Simulation summary

CuGaSTe in R3m, No. 160, ε_[0001] = +2%, uniaxial by DFT-PBEsol -> energy relative to the unstrained structure 2.692 meV/atom, uniaxial stress σ (positive in tension) 1.942 GPa
KYCu2O4 in Amm2 by SevenNet-0 (machine-learned potential) (remark: without LO-TO splitting) -> highest Γ-point phonon frequency 621 cm-1
RbYOSe in Pmm2, No. 25 by DFT-r2SCAN -> formation energy from the elements -2.21 eV per atom
SrCaZr2O6 in P4/mmm by DFT-PBEsol -> mass per unit volume 4.831 g/cm^3, mean nearest-neighbour distance 2.228 Å, lattice parameter along the a axis 5.823 Å, c-axis lattice parameter 4.117 Å, average distance from the Zr site to its 6 nearest neighbors 2.059 Å
FeNi2Pt in Pmmm by PET-OMat-S (machine-learned potential) -> K_0 188 GPa
ordered Si₂.₅Ge₁.₅C in I4̄m2, No. 119, ε_biax = +3% in the (001) plane, all other strains zero by PET-OMAD-S (machine-learned potential) -> energy relative to the unstrained structure 21.65 meV/atom, average in-plane stress (σ_xx + σ_yy)/2 (tensile > 0) 6.683 GPa
Sc₃C₂Br in P3̄m1, No. 164, with the lattice vectors of Sc₃C₂Cl by DFT-r2SCAN (remark: doubtful) -> directional harmonic mean hole mass ⟨1/m_h*⟩⁻¹ 0.662 m0
ilmenite-type MnGeO₃ in R3̄, No. 148 by DFT-PBEsol -> mass per unit volume 5.573 g/cm^3, mean nearest-neighbour distance 1.928 Å, lattice parameter along the a axis 5.021 Å, c-axis lattice parameter 14.38 Å, average distance from the Ge site to its 6 nearest neighbors 1.921 Å; vs measured: a = 5.015 Å (ilmenite, high-pressure phase); MnGeO3 (orthopyroxene (enstatite type), Pbca): density 4.777 g/cm³ (X-ray lattice constants)
WVS₂Se₂ in P3m1, No. 156, ε_biax = +2.4% in the (0001) plane, all other strains zero by rev-vdW-DF2 -> mean nearest-neighbour distance 2.448 Å, minimum distance from W to its nearest neighbors 2.438 Å, largest W–ligand distance in the first coordination shell 2.557 Å
LuScSi2O7 in C2 by DFT-r2SCAN -> formation energy from the elements -3.47 eV per atom
CoAl in Cm, No. 8 by DFT-PBEsol -> lattice parameter along the a axis 8.847 Å, b lattice parameter 2.702 Å, c-axis lattice parameter 6.185 Å, mass per unit volume 6.086 g/cm^3, mean nearest-neighbour distance 2.422 Å, lattice angle β of the conventional cell 108.0 °; vs measured: CoAl (Pm-3m): density 6.07 g/cm³ (pycnometric)
ordered Zr₀.₅Ti₀.₅O₂ in P2/c, No. 13, +1% equibiaxial strain in (010) by DFT-r2SCAN -> conduction-band effective mass 0.78 m0
Ti₂N₂O in Cmc2₁, No. 36 by DFT-PBEsol -> lattice parameter along the a axis 10.03 Å, b lattice parameter 5.981 Å, c-axis lattice parameter 5.427 Å, mass per unit volume 2.853 g/cm^3, mean nearest-neighbour distance 1.843 Å
LaGaTe2H2 in Pmm2 by DFT-PBEsol -> DOS within ~0.2 eV of E_F 0.223 states/eV per atom
Mg₃Ir in P6₃/mmc, No. 194 by DFT-PBE -> formation energy from the elements -0.32 eV per atom
thortveitite-type Mg₂As₂O₇, uniaxial [100] strain of +2%, laterally clamped by DFT-PBE -> conduction-band effective mass 0.39 m0
ScRuFe₂O₆ in R3, No. 146 by WC -> net magnetic moment μ 0.10 Bohr magnetons per atom
Fe₂PtNi in Pmmm, No. 47, +1.5% equibiaxial strain in (010) by DFT-PBEsol -> net magnetic moment μ 1.61 Bohr magnetons per atom
TaVTe₈ in P422, No. 89, +3.6% equibiaxial strain in (110) by DFT-PBE -> lattice parameter along the a axis 6.649 Å, c-axis lattice parameter 7.154 Å, mass per unit volume 6.585 g/cm^3, mean nearest-neighbour distance 2.873 Å, minimum distance from Te to its nearest neighbors 2.868 Å, largest Te–ligand distance in the first coordination shell 3.244 Å
TiSiO₄ in F4̄3m, No. 216, under 5 GPa pressure by PBE+SOC -> volume per atom 20.1 Å3/atom
GdGa2AlO6 in Cm by DFT-PBE -> conduction-band effective mass 0.30 m0
CoTa₂ in Fm3̄m, No. 225, with the lattice vectors of CoCu₂ by SevenNet-0 (machine-learned potential) -> frequency of the lowest Γ-point optical mode (negative values denote imaginary frequencies) 142.6 cm-1
WTi₃Si₄ in Pmm2, No. 25, ε_[001] = -1.5%, uniaxial by DFT-r2SCAN (remark: doubtful: the average over energy may be far from the value at the Fermi level itself, and can even change the other way) -> DOS within ~0.2 eV of E_F 0.429 states/eV per atom
SiO₂ in Fd3̄m, No. 227 by DFT-PBE -> Voigt–Reuss–Hill shear modulus 53.77 GPa, isotropic Young's modulus in the Voigt–Reuss–Hill (VRH) scheme 143.5 GPa, elastic stiffness coefficient c11 183.2 GPa, elastic stiffness coefficient c12 125.0 GPa, elastic stiffness coefficient c44 81.05 GPa; vs measured: SiO2 (amorphous, fused quartz): shear modulus 31.2 GPa (298 K); SiO2 (amorphous, vitreous silica): Young's modulus 72 GPa